r²SCAN+rVV10 run on amorphous SiOCN with 11% H (modelled as Si40O40N18C10H14), reaction Si-N + CH3OH → Si-OCH3 + H-N of one molecule with one Si-N bond, at one 1.72 Å bond picked as typical, with the attacked Si bonded to 2 O and 2 N, and the leaving N to 3 Si at angles of 122° and 127° to the bond, in the product (remark: the glass is a bond-switching model; other bonds change too; the attacked bond doesn't fully break) finished: Bader charge on Si at the site of attack = 3.20 e, Bader effective charge of the departing N atom = -2.02 e, Bader charge q of the O from the incoming molecule = -1.43 e, Bader charge on the transferred H atom = 0.48 e
r²SCAN+rVV10 run on a-ZrSiO4, reaction Si-O + NH3 → Si-NH2 + H-O of one molecule with one Si-O bond, after reaction, 1.68 Å bond chosen as representative, attacked SiO_4 site, leaving O bound to 2 Si and 1 Zr at 87° and 123° to the reacting bond (remark: a learned potential made the glass; other bonds change too) finished: Bader charge on Si at the site of attack = 3.20 e, Bader effective charge of the departing O atom = -1.50 e, Bader charge q of the N from the incoming molecule = -1.62 e, Bader charge on the transferred H atom = 0.68 e
r²SCAN+rVV10 run on a-SiO2 with OH:Si = 1:6 (Si36O75H6 cell), reaction Si-OH + HBr → Si-Br + H2O of one molecule with one Si-OH bond, at one 1.61 Å bond picked as typical, with the attacked Si bonded to 4 O, and the leaving O to 1 H and 1 Si at an angle of 125° to the bond, before the molecule comes (remark: the glass is a bond-switching model) finished: Bader charge on Si at the site of attack = 3.26 e, Bader effective charge of the departing O atom = -1.48 e
r²SCAN+rVV10 run on hydrogenated amorphous silicon carbide (SiC:H) with 42% H (modelled as Si40C44H60), reaction Si-H + HBr → Si-Br + H2 of one molecule with one Si-H bond, at one 1.48 Å bond picked as typical, with the attacked Si bonded to 1 H, 1 C and 2 Si, and the leaving H to 1 Si, before the molecule comes (remark: the glass is a bond-switching model) finished: Bader charge on Si at the site of attack = 1.09 e, Bader effective charge of the departing H atom = -0.66 e
r²SCAN+rVV10 run on hydrogenated a-SiCN containing 21 atom % H (Si46N32C26H28 supercell), reaction Si-H + HCl → Si-Cl + H2 of one molecule with one Si-H bond, at one 1.49 Å bond picked for a low transition state and for a low product, with the attacked Si bonded to 1 H, 2 N and 1 C, and the leaving H to 1 Si, in the product (remark: the glass is a bond-switching model) finished: Bader charge on Si at the site of attack = 2.94 e, Bader charge q of the Cl from the incoming molecule = -0.78 e
r²SCAN+rVV10 run on carbon-doped oxide (SiCOH) with one CH3 for every three Si (amorphous Si30C10O55H30 model), reaction Si-O + H2S → Si-SH + H-O of one molecule with one Si-O bond, at one 1.63 Å bond picked for a low product, with the attacked Si bonded to 3 O and 1 C, and the leaving O to 2 Si at an angle of 151° to the bond, before the molecule comes (remark: the glass is a bond-switching model) finished: Bader charge on Si at the site of attack = 3.15 e, Bader effective charge of the departing O atom = -1.65 e
r²SCAN+rVV10 run on a-Zn2SiO4, reaction Si-O + NH3 → Si-NH2 + H-O of one molecule with one Si-O bond, bare glass, at a typical 1.64 Å Si–O bond, attacked Si bonded to 4 O, leaving O to 1 Si and 2 Zn at 121° and 125° to the bond (remark: a learned potential made the glass) finished: Bader charge on Si at the site of attack = 3.22 e, Bader effective charge of the departing O atom = -1.47 e
r²SCAN+rVV10 run on a-Hf2Si2O5N2, reaction Si-O + NH3 → Si-NH2 + H-O of one molecule with one Si-O bond, at one 1.59 Å bond picked for a low transition state, with the attacked Si bonded to 3 O and 1 N, and the leaving O to 1 Si and 1 Hf at an angle of 132° to the bond, at the transition state (remark: a learned potential made the glass; other bonds change too; the highest of 3 saddles) finished: Bader charge on Si at the site of attack = 3.14 e, Bader effective charge of the departing O atom = -1.33 e, Bader charge q of the N from the incoming molecule = -1.63 e, Bader charge on the transferred H atom = 0.60 e
r²SCAN+rVV10 run on a-La2Si2O7, reaction Si-O + HBr → Si-Br + H-O of one molecule with one Si-O bond, in the product state after cleavage of one typical Si–O bond (length 1.66 Å, Si–O–Si angle 118°, Si center bound to 4 O, departing O to 2 Si) (remark: a learned potential made the glass; other bonds change too) finished: Bader charge on Si at the site of attack = 3.09 e, Bader effective charge of the departing O atom = -1.49 e, Bader charge q of the Br from the incoming molecule = -0.71 e, Bader charge on the transferred H atom = 0.67 e
r²SCAN+rVV10 run on porous organosilicate glass (SiCOH) with two methyl groups to three Si (modelled as Si27C18O45H54), reaction Si-CH3 + CH3OH → Si-OCH3 + CH4 of one molecule with one Si-CH3 bond, at one 1.84 Å bond picked as typical, with the attacked Si bonded to 3 O and 1 C, and the leaving C to 3 H and 1 Si at angles of 109°, 111° and 112° to the bond, at the transition state (remark: the glass is a bond-switching model) finished: Bader charge on Si at the site of attack = 3.19 e, Bader effective charge of the departing C atom = -0.61 e, Bader charge q of the O from the incoming molecule = -1.30 e, Bader charge on the transferred H atom = 0.52 e
r²SCAN+rVV10 run on amorphous silicon oxycarbide with 9% C and no H (modelled as Si42C10O64), reaction Si-O + CH3OH → Si-OCH3 + H-O of one molecule with one Si-O bond, at one 1.67 Å bond picked as typical, with the attacked Si bonded to 3 O and 1 C, and the leaving O to 2 Si at an angle of 131° to the bond, at the transition state (remark: the glass is a bond-switching model) finished: Bader charge on Si at the site of attack = 3.11 e, Bader effective charge of the departing O atom = -1.53 e, Bader charge q of the O from the incoming molecule = -1.34 e, Bader charge on the transferred H atom = 0.65 e
r²SCAN+rVV10 run on organosilicate glass (SiCOH) with CH3/Si = 1 (Si22C22O33H66 model), reaction Si-CH3 + HBr → Si-Br + CH4 of one molecule with one Si-CH3 bond, at one 1.84 Å bond picked as typical, with the attacked Si bonded to O at 1.63, O at 1.63, O at 1.63 and C at 1.84 Å, and the leaving C to 3 H and 1 Si at angles of 111°, 111° and 111° to the bond, with the molecule beside it, before it reacts (remark: the glass is a bond-switching model) finished: Bader charge on Si at the site of attack = 3.16 e, Bader effective charge of the departing C atom = -0.74 e, Bader charge q of the Br from the incoming molecule = -0.26 e, Bader charge on the transferred H atom = 0.25 e
r²SCAN+rVV10 run on silicon-rich hydrogenated amorphous silicon nitride (SiN:H) with 13% H (modelled as Si52N56H16), reaction Si-Si + H2 → Si-H + H-Si of one molecule with one Si-Si bond, at one 2.43 Å bond picked as typical, with the attacked Si bonded to 1 H, 2 N and 1 Si, and the leaving Si to 3 N and 1 Si at angles of 91°, 98° and 145° to the bond, in the product (remark: the glass is a bond-switching model) finished: Bader charge on Si at the site of attack = 2.87 e, Bader effective charge of the departing Si atom = 2.98 e, net Bader charge on the reacting molecule's attacking H = -0.65 e, Bader charge on the transferred H atom = -0.67 e
r²SCAN+rVV10 run on a-Si2N2O, reaction Si-N + H2S → Si-SH + H-N of one molecule with one Si-N bond, FS, typical bond of 1.73 Å, Si bonded to 1 O and 3 N, leaving N to 3 Si at 108° and 111° to it (remark: a learned potential made the glass; the attacked bond doesn't fully break) finished: Bader charge on Si at the site of attack = 3.07 e, Bader effective charge of the departing N atom = -1.99 e, Bader charge q of the S from the incoming molecule = -0.60 e, Bader charge on the transferred H atom = 0.45 e
r²SCAN+rVV10 run on amorphous HfSiO4, reaction Si-O + CH3OH → Si-OCH3 + H-O of one molecule with one Si-O bond, at one 1.63 Å bond picked as typical, with the attacked Si bonded to 4 O, and the leaving O to 1 Si and 1 Hf at an angle of 137° to the bond, with the molecule beside it, before it reacts (remark: a learned potential made the glass; other bonds change too) finished: Bader charge on Si at the site of attack = 3.24 e, Bader effective charge of the departing O atom = -1.51 e, Bader charge q of the O from the incoming molecule = -1.23 e, Bader charge on the transferred H atom = 0.66 e